DFT results

With r2SCAN, we obtain for the (100) CaMgIn surface [P4/nmm] (13.3 Å thick layer) a surface energy of 0.79 J/m2.
With LDA, we obtain for the (110) surface of TiIrCoSi [F-43m] (6.3 Å film) (remark: not the ground state) a calculated band gap of 0.00 eV.
With HSE06+D3(BJ), we obtain for As3Se4 [C2/m] a calculated band gap of 0.00 eV.
With HSE06, we obtain for PdPtSi2 [Pmn2_1] a calculated band gap of 0.00 eV.
Calculations on SnBiSe3 [R-3] with r²SCAN+rVV10 yield a volume of 29.4 Å³/atom.
Calculations on SrZnBiH [P3m1] with PBEsol yield an elastic constant C13 of 21.40 GPa, an elastic constant C33 of 55.69 GPa, an elastic constant C44 of 30.53 GPa, a Poisson's ratio (Hill average) of 0.223, a longitudinal speed of sound in a polycrystal of 3.445 km/s and a transverse speed of sound in a polycrystal of 2.057 km/s.
Calculations on Pb at the Au position (site 2 of 2) in TlAu3O6 [C2/m] (1-in-9 replacement) with r²SCAN+rVV10 yield a net spin moment of the cell of 1 μB and a largest spin moment on one atom of 0.205 μB.
With r²SCAN+D3(BJ), we obtain for Na4In4As3P [P1] (remark: doubtful: it includes the strain energy of another functional's geometry) an energy of mixing from NaInP and NaInAs in the C2/m structure of 1.007 meV/atom.